CuSbP2S6 monolayer with the CuInP2S6 prototype structure, upward-pointing dipole, relaxed from a polar starting structure; r2SCAN+rVV10 (remark: not checked against measurements; another form is lower than the polar one); shortest Sb–S bond length for 6-coordinate Sb: 2.69 Å; max d(Sb-S) for CN(Sb) = 6: 2.86 Å; Cu–S bond length at 3-coordinated Cu: 2.22 Å